monoclinic BiSc6Te5 (C2/m) by r2SCAN+rVV10 → formation energy -1.2 eV/atom
tellurite (tellurium(IV) oxide) by HSE06+D3 → net magnetic moment μ 0.0 μB/atom
enargite (AsCu3S4) by r2SCAN → shear elastic modulus 37 GPa, Young modulus 96 GPa; vs experimental value: AsCu3S4 (phase not stated): shear modulus 47.5 GPa (298 K, ultrasound), Young's modulus 132 GPa (298 K)
hexagonal As2CaGdPd2 (P63/mmc), (10-13) surface plane by r2SCAN → surface energy 1.1 J/m²
monoclinic AsGePZn (Cc), temperature: 300, bands: hse06, carriers: holes, doping: 19 by strained cells' levels (r2SCAN, without spin-orbit coupling) → hole deformation potential Ξh 1.7 eV
antiperovskite manganese copper nitride (Pm-3m) by r2SCAN → bulk elastic modulus 132 GPa
hexagonal CTb2Te (P63/mmc) by HSE06 → mass density 8.42 g/cm3, energy relative to competing phases -24 meV per atom
rhombohedral GaO6Sc3 (R-3) by r2SCANh → theoretical smallest direct gap 6.06 eV, bandgap calculated with spin–orbit coupling (SOC) 5.95 eV, mass density 4.42 g/cm3, energy relative to competing phases 11 meV per atom
monoclinic In2OY4 (P21/m) by Boltzmann equation in r2SCAN (remark: without scattering by electrons or spins; metallic, and in good metals electrons carry most of the heat; the lattice part leaves out scattering by electrons, so may be too high) → ratio of largest to smallest principal lattice thermal conductivity at 300 K from the phonon Boltzmann equation at the r²SCAN level 1.48, smallest eigenvalue of the κL tensor at 300 K (r2SCAN-BTE) 1.68 W m⁻¹ K⁻¹, average κL at 300 K (BTE, r2SCAN) 2.03 W m⁻¹ K⁻¹
trigonal Ca2F2S (P-3m1) by HSE06 → largest principal value of the lattice thermal conductivity tensor at 300 K (HSE06, phonon BTE) 6.06 W m⁻¹ K⁻¹
tetragonal Ca2OSb2Sr2 (I4/mmm) by r2SCAN, harmonic → r2SCAN wavenumber of the lowest Γ-point optical phonon (negative when imaginary) 74 cm^-1, highest q = 0 phonon frequency from the analytic part of the r2SCAN dynamical matrix 298 cm^-1, softest cell-doubling zone-boundary phonon in r2SCAN (imaginary frequencies given as negative) 38 cm^-1, largest imaginary phonon frequency (r2SCAN, given as negative, 0 if none) 0 cm^-1, highest phonon frequency calculated with r2SCAN 382 cm^-1, ⟨ωph⟩ (r2SCAN) 154 cm^-1
monoclinic KP2S6Sb (P21) by AMSET (on HSE06's bands) → electron drift mobility in the photodiode 1.5 cm² V⁻¹ s⁻¹, photodiode hole mobility μh 4.4 cm² V⁻¹ s⁻¹
orthorhombic Co3FeGe (Cmcm) by r2SCAN+rVV10 → formation energy -0.1 eV/atom
monoclinic La5O12V2 (C2) by r2SCAN+DMFT at 600 K with no U on the anions → E(α = 5 μm⁻¹) in DMFT (insulator) 3.2 eV, α_sol (200 nm insulator film, DMFT) 13 %, α(633 nm) from DMFT 0.1 per μm, reflectivity at 633 nm (DMFT) 15 %
triclinic Se3SiTl2 (P-1) by HSE06 → theoretical band gap 2.2 eV; vs experimental value: Se3SiTl2 (phase not stated): band gap 2.1 eV
monoclinic F4MnNa (P21/c) by HSE06 (remark: the magnetic order is undecided) → net magnetic moment μ 0.7 μB/atom
orthorhombic Ba2NaO (Cmme) by PBEsol → bulk elastic modulus 11 GPa
rhombohedral As3Sn4 (R-3m) by r2SCAN+rVV10 → bulk elastic modulus 55 GPa
cubic AsGa4Sb3 (P-43m) by r2SCAN+rVV10, harmonic → square root of the one-axis MSD of antimony atoms at 298 K from vdW-corrected r²SCAN 0.0947 angstrom
monoclinic LiNaO4Zn3 (Cm) by r2SCAN → volume 11 Å³/atom
monoclinic Hf2Ni2P3 (C2/m), (10-1) surface plane, spin polarization neglected by r2SCAN → surface energy 1.1 J/m²
orthorhombic distrontium silicide by a photodiode's simulation (drift-diffusion, with HSE06's gap and carriers and r2SCAN's spectrum) → photodetector bandwidth 18.44 GHz, bandwidth-efficiency product 17.29 GHz, saturation photocurrent density 9910.1 A/cm²
monoclinic LaMnO6SrTa (Pc) by r2SCAN+U → net magnetic moment μ 0.0 μB/atom
α-zirconium(IV) molybdate by r2SCAN+rVV10 → maximum zone-center phonon frequency without the nonanalytic correction 1021 cm^-1, phonon frequency ω of the strongest Raman-active mode with 700 < ω < 1400 cm⁻¹ 768 cm^-1, differential Raman cross-section per unit volume of the most intense peak between 700 and 1400 cm⁻¹ 383.9 10⁻⁹ per cm and steradian, fraction of the full spectrum's integrated Raman intensity due to the strongest line from 700 to 1400 cm⁻¹ 23 %, differential Raman cross-section per unit volume summed over all non-LO lines between 700 and 1400 cm⁻¹ 1102.9 10⁻⁹ per cm and steradian